Calculated properties

crystal, space group, functional, atomic volume [Å3/atom]
Al6Cu6Sr, "Immm, orthorhombic", r²SCAN, 14.8
NpCdCsTe3, "Cmcm, orthorhombic", r²SCAN+rVV10, 38.2
Zn6Rh5, "Immm, orthorhombic", r²SCAN, 14.1
NpPb2RbCl8, "P2/m, monoclinic", r²SCAN+U, 33.9
PbSbO5P, "P-1, triclinic", r²SCAN, 14.9
Bi2Sn2Ca5, "Cmce, orthorhombic", r²SCAN+rVV10, 31.5
CsMgP, P4/nmm, r²SCAN+rVV10, 28.4
Ca2MgNi2, C2/c, r²SCAN, 21.1
LaSbO, "I4/mmm, tetragonal", r²SCAN, 24.2
InHg2Br, "Cmcm, orthorhombic", r²SCAN+rVV10, 28.3
Co7Mn2Nb3, "R-3m, rhombohedral", r²SCAN, 13.0
Cu2LaSrSb2, "P-3m1, trigonal", r²SCAN+rVV10, 25.1
Al2ZnMg3Y3, "P-62m, hexagonal", r²SCAN, 23.3
TcUC2, "Pnma, orthorhombic", r²SCAN, 12.3
Au6AgY2, "C2/m, monoclinic", r²SCAN, 20.1
CuGdEuS3, "Cmcm, orthorhombic", r²SCAN, 21.6